Simulation summary

Zr₂PtCo₃Si₄ (space group P4̄m2) by HISS => atomic volume 13.5 Å^3/atom
VMoB3 (space group Amm2), 1 + 1 superlattice by DFT (PBEsol) => atomic volume 8.7 Å^3/atom
In₂GaAlSb₂As₂ (space group Cm), m/n superlattice, m = 2, n = 2 by PET-OMAD-S (machine-learned potential) => atomic volume 28.4 Å^3/atom
CdHgSe₂ (space group P4̄m2), m/n superlattice, m = 3, n = 3 by Stillinger-Weber (force field) => atomic volume 27.9 Å^3/atom